| Crystal | System | Method | Remark | Minimum bond distance r_min(O–Hf) [Å] | Longest O–Hf bond length [Å] | r(O_surf–Si_ads) [Å] |
|---|---|---|---|---|---|---|
| clean m-HfO2(-111) | surface O atom (bonded to 2 Hf, and to Si of the adsorbate; 0.1 Å above the adsorbate-free surface's top heavy atom) beside reacted SiMe3(NHSiMe3) (split into C3H9Si (on O) and C3H10NSi (on Hf)), coverage 0.76 per nm² | r2SCAN+rVV10 | other products may be lower | 2.15 | 2.19 | 1.66 |